First-principles data

Q: What does GFN1-xTB (tight binding) give for Al3PAs2 (P3m1)?
A: The atomic volume is 21.5 Å^3/atom.